Simulation summary

CdAg3O4 (space group Pm-3n) by r²SCAN -> magnetic moment per atom 0.0 μ_B/atom
AlInSe2 (space group C2/c) by r2SCAN+rVV10 -> magnetic moment per atom 0.0 μ_B/atom
gamma-Ca2GeO4 by HSE06 -> magnetic moment per atom 0.0 μ_B/atom
KCuZrSeS2 (space group Cmcm) by r²SCAN -> magnetic moment per atom 0.0 μ_B/atom
InMoNb3B4 (space group Immm) by r2SCAN+rVV10 -> magnetic moment per atom 0.0 μ_B/atom
LaO (space group P-3m1) by r²SCAN (remark: the magnetic order is undecided) -> magnetic moment per atom 0.0 μ_B/atom
Th5Pd2O12 (space group Cmmm) by r²SCAN -> magnetic moment per atom 0.0 μ_B/atom
Pd12BaCs7S16 (space group Cm) by r²SCAN (remark: the magnetic order is undecided) -> magnetic moment per atom 0.0 μ_B/atom